DFT results

r2SCAN meta-GGA predicts that an ordered substitutional alloy with Y occupying 1/8 of the Al sites in AlN [P63mc, hexagonal] (wurtzite, charge-neutral Al7YN8 supercell, space group P3m1, uniaxial tension along [0001], other stress components relaxed) has a lateral strain in the [2-1-10] direction at 13.8% elongation of -2.1 % and a lateral strain in the [2-1-10] direction at 15% elongation of -2.1 %.